crystal  space group  system  theory  remark  result
(110)-oriented silicon with hydrogen surface termination outside the reaction site  -  band of the Si-H stretch of SiH bonded to Ge and two Si (one mode per cell) at the reacting site after the step Br* + H* → HBr(g) (at two bonded surface atoms (Ge-Br and Ge-H)), slab model with a cell area of 1.3 nm²  r2SCAN+rVV10  the product may have lower forms  bond length averaged over the stretching bonds 1.497 angstrom; longitudinal interatomic force constant (Cartesian IFC) of the bond 15.6 eV/Å²
elementary step NiCl₂(ads) → NiCl(ads) + Cl(ads) on N(CH₃)₂-precovered (3.8 nm⁻²) δ-Ni₂Si(100) with Ni termination, indexed in the b < a < c setting  -  periodic surface cell of 1.05 square nanometres  r2SCAN+rVV10//rev-vdW-DF2  this method puts whole depositions too far uphill; the surface itself rearranges; the layer rearranges into a higher form than its reference, and a lower one may exist; may include the slab's own magnetism  reaction energy for separately adsorbed reactants and products -0.77 eV
wet-etch step in which aqueous HF₂⁻ breaks the W-O bond of the WO₃ cluster model WO₂(OH)-OWO₂OH  -  2 additional explicit water molecules, 1 M etchant, pathway in which the metal first binds the incoming group  B3LYP-D4/C-PCM  this method missed its lab check; rough, as its top isn't a saddle; the metal has fewer neighbors than in many solids, so may react far more easily than its film; the metal may hold too few waters; ωB97M-V's barriers on metals are below measured ones; forms with a further bridge, which can be much lower, were left out  free energy rise between the two structures that determine the ωB97M-V barrier (25 °C) 40.3 kJ mol⁻¹
MgZn₃Se₄  P4̄3m, no. 215  interstitial tungsten atom (Wᵢ), ordered structure, atoms exchanged with the bulk elements  rev-vdW-DF2 with HSE06 band edges  a lower state may be missing; not checked against measurements  defect formation energy at mid-gap 5.12 eV; most stable charge state with the Fermi level at midgap 2 e
zinc blende gallium(III) arsenide  F4̄3m, no. 216  interstitial tungsten atom (Wᵢ), charge +2, spin 1, about C3v symmetry, nucleus: Ga with 4 As at 2.38 to 2.53 Å and 1 W at 2.69 Å, 2.69 Å from the atom with the most spin, mean of 3 alike  PBEsol on HSE06 geometries  the isotropic part lacks core polarization  isotropic hyperfine parameter a(⁶⁹Ga) -26.7 MHz; ⁶⁹Ga anisotropic hyperfine parameter b (A∥ = a + 2b) -1.47 MHz
Si-C bond-breaking step in wet etching of low-k SiCOH (modeled by the Si(CH₃)(OH)₂-CH₃ cluster) by aqueous HF₂⁻  -  explicit solvation by 3 further H2O, 1 mol dm⁻³ etchant, by an associative mechanism  ωB97M-V/SMD//B3LYP-D4  this method missed its lab check  gas-phase electronic energy component of the Gibbs free energy of activation at 25 °C 31.2 kJ mol⁻¹; continuum solvation correction ΔΔG_solv to the free-energy barrier at 25 °C 61.2 kJ mol⁻¹; ΔZPE term of the free-energy barrier ΔG‡ at 25 °C 6.1 kJ mol⁻¹; thermal enthalpy contribution to the Gibbs free energy of activation at 25 °C -0.5 kJ mol⁻¹; entropic component of the activation free energy (−TΔS, 25 °C) 53.9 kJ mol⁻¹
Q³ α-cristobalite SiO₂(101) surface (4.9 SiOH nm⁻²)  -  band of the bend of OH bonded to Si (mixed with the bend of OH bonded to Ru and Si; the higher in wavenumber of 2 such; one mode per cell) at the reacting site after the step O-Ru(C5H5)* + H2O → O-Ru(OH)* + CpH (earlier: RuCp2 binds at O-H and loses Cp as CpH), slab model with a cell area of 1.6 nm²  DFT-PBEsol  not checked against measurements; the product may have lower forms  IR intensity per cell with the field normal to the surface 85 km/mol
hydrogen interstitial defect in amorphous In-Si-Zn oxide of metal composition In:Si:Zn = 3:1:2  -  number of atoms: 145, sample index: 3, Fermi level: CBM, reference: ½H₂  DFT-r2SCAN  a learned potential made the glass; not checked against measurements; the trap may ionise in a larger cell  lowest formation energy over all sites for a hydroxyl next to two trapped electrons at charge -1 -0.07 eV
niobium monophosphide  I4₁md, no. 109  free-standing (100) nanofilm (thickness 0.67 nm), 4 layers of atoms, upper face decorated with ordered hydrogen adatoms at an areal density of 2.6 nm⁻²  DFT-r2SCAN  not checked against measurements  surface binding energy per adsorbed H atom with respect to ½ H₂ (negative if favourable, not ZPE-corrected) -1.30 eV
a-InZnO (In:Zn = 2:1)  -  O atom (bonded to 2 In and 2 Zn; 3.61 Å from the defect) at an O vacancy (charge 0; the missing O was bonded to 3 In; nearest metals In at 1.7 Å, In at 2.3 Å, In at 2.5 Å, In at 3.0 Å and In at 3.2 Å)  DFT-r2SCAN  not checked against measurements; a learned potential made the glass; the structure isn't a minimum in HSE06; with the core hole its sign may differ  initial-state ΔBE(O 1s) vs. the O mean in the defect-free film 0.53 eV; defect-induced initial-state shift in the O 1s binding energy of the same atom -0.10 eV
Al atom inserted into amorphous TaN  -  geometry-optimized from the largest cavities, site average  PBEsol on r2SCAN geometries  the same calculation in r2SCAN missed its lab check; a learned potential made the glass; some hops end in hardly any well; some hops don't start from their lowest state; an estimate, as the glass settled further at some sites; single hops understate the barrier to diffusion  insertion energy at the transition state of the easiest hop, with respect to bulk Al 1.56 eV
amorphous In₂O₃  -  O atom (bonded to 4 In; 2.69 Å from the defect) at interstitial H (charge -1; as H on metal; nearest metals In at 2.0 Å, In at 2.1 Å, In at 2.4 Å, In at 2.8 Å and In at 3.3 Å)  HSE06 on r2SCAN geometries  such values missed their lab check; a learned potential made the glass; usually not the lowest form at this charge  ¹⁷O quadrupole coupling constant (C_Q) 3.35 MHz
surface reaction SiH₃Cl* → SiH₂Cl* + H* on silicon-terminated CoSi₂(111) precovered with 1.3 iPr-amd/nm²  -  1.49 nm² cell, iPr-amd: N,N'-diisopropylacetamidinate  harmonic transition-state theory on optB88-vdW//rev-vdW-DF2  the same calculation in rev-vdW-DF2 missed its lab check on clean surfaces' barriers; DFT didn't follow the whole path  log10 k_fwd (s⁻¹) at 200 °C 4.8; log10 k_fwd (s⁻¹) at 300 °C 6.0; log10 k_fwd (s⁻¹) at 400 °C 6.9; log10 of the reverse rate constant in s⁻¹ at 300 °C, per site at unit coverages 0.5
gaseous SiF3(hmds)  -  name: (bis(trimethylsilyl)amino)trifluorosilane  G0W0@ωB97X-D3(BJ)//ωB97X-D3(BJ)  not checked against measurements  vertical ionization energy from occupied level 22 (counted from the HOMO, degenerate levels as one) 22.2 eV; vertical ionization energy from occupied level 23 (counted from the HOMO, degenerate levels as one) 23.1 eV; vertical ionization energy from occupied level 24 (counted from the HOMO, degenerate levels as one) 25.9 eV; vertical ionization energy from occupied level 25 (counted from the HOMO, degenerate levels as one) 37.3 eV; vertical ionization energy from occupied level 26 (counted from the HOMO, degenerate levels as one) 38.1 eV
gas-phase dissociation SiEt(OMe)3 → Si(OMe)3 + C2H5  -  -  CCSD(T)//ωB97X-D3(BJ)  not checked against measurements  bond cleavage energy at 0 K 4.00 eV
amorphous multicomponent oxide with In, Ga and Zn cations in a mole ratio of 3:2:1  -  O atom (neighbours Ga at 1.78 Å (which has 4 O), In at 2.12 Å (5 O), In at 2.12 Å (6 O); 2.34 Å from the defect) at interstitial H (charge -1; as H on metal; nearest metals Ga at 1.6 Å, In at 2.3 Å, Zn at 2.7 Å, In at 2.8 Å and In at 3.3 Å)  LAK on r2SCAN geometries  such values missed their lab check; a learned potential made the glass; usually not the lowest form at this charge  ¹⁷O quadrupole coupling constant (C_Q) 5.06 MHz; EFG asymmetry parameter η 0.45
SiH₂Cl₂* → SiHCl₂* + H* over Si-terminated TaSi₂(101̄2) in the presence of 3.9 N(CH₃)₂ per nm²  -  periodic surface cell of 1.53 square nanometres  harmonic transition-state theory on optB88-vdW//rev-vdW-DF2  the same calculation in rev-vdW-DF2 missed its lab check on clean surfaces' barriers; an adsorbed state may be short-lived; it may split as it lands; the layer rearranges into a higher form than its reference, and a lower one may exist; getting through the layer probably has a higher barrier  log10 k_fwd (s⁻¹) at 200 °C 7.7; log10 k_fwd (s⁻¹) at 300 °C 8.2; log10 k_fwd (s⁻¹) at 400 °C 8.7
Ta(NH₂)(HF)F₄* → Ta(NH₂)F₄* + HF* on TaN(101̄1) (ε phase, N-term.)  -  -  optB88-vdW//rev-vdW-DF2  the same calculation in rev-vdW-DF2 missed its lab check; freeing the products takes more than this barrier; no saddle was found on the path; a reactant or product has no intact minimum  barrier along the proposed path, relative to the adsorbed reactant 0.02 eV
encounter complex in the gas-phase protolytic reaction of Ta(CH₃O)₂(CH₃)Cl₂ with CH₃OH yielding Ta(CH₃O)₃Cl₂ and CH₄  -  singlet state  ωB97M-V//ωB97X-D3(BJ)  not checked against measurements  298 K enthalpy referenced to the isolated reactants -59.4 kJ mol⁻¹
cubic SrTiO₃ (Pm-3m) with Ge/(Ge+Ti) = 3.7% (6.2×10²⁰ cm⁻³)  -  periodic neutral impurities, r2SCAN lattice of the undoped host, spin-orbit coupling neglected  TASK on r2SCAN geometries  not checked against measurements  doped-to-undoped conduction band velocity ratio at the filling level for one electron per dopant, corrected for supercell band folding 1.01; conduction-band unfolding weight at the nominal Fermi energy for one electron per impurity 80 %; Ge contribution to the conduction band at the energy reached by filling it with one electron per dopant 0.0 %; pre-doping CB weight on the replaced atom at EF for 1 e⁻ per dopant 3.6 %
bare (0001) surface of α-Al₂O₃  -  O atom (bonded to C, and to Al of the surface) of intact adsorbed COS, at a coverage of 0.73/nm²  r2SCAN+rVV10  -  O–C bond length 1.24 angstrom; bond length between adsorbate O and surface Al 1.95 angstrom; height along the surface normal, measured from the adsorbate-free slab's topmost heavy atom 1.8 angstrom
bare Co(0001)  -  ordered monolayer of the phosphonic acid C7H9O3P (R-PO(OH)2 → RPO3H* + ½ H2, R = benzyl), 3.17 molecules per nm², 1 per cell  rev-vdW-DF2  -  average number of molecule–surface bonds 2 per molecule; mean bond length between adsorbate O and surface Co 2.04 angstrom
a-InGaO (In:Ga = 1:5)  -  O atom (bonded to 3 Ga; 3.30 Å from the defect) at an O vacancy holding one H (charge +1; as H on metal; the missing O was bonded to 1 In and 2 Ga; nearest metals Ga at 2.0 Å, In at 2.1 Å, Ga at 3.0 Å, Ga at 3.1 Å and Ga at 3.6 Å)  LAK on r2SCAN geometries  such values missed their lab check; a learned potential made the glass  ¹⁷O quadrupole coupling constant (C_Q) 5.67 MHz
SnO2 (P42/mnm) with I on 3.12% of the O sites (1.7×10²¹ cm⁻³)  -  periodic array of neutral dopants, at the undoped r2SCAN lattice, site symmetry m, no spin-orbit coupling  TASK on r2SCAN geometries  not checked against measurements; the host is distorted throughout the cell; another form is close in energy, and other methods may prefer it  number of conduction-band electrons per donor 1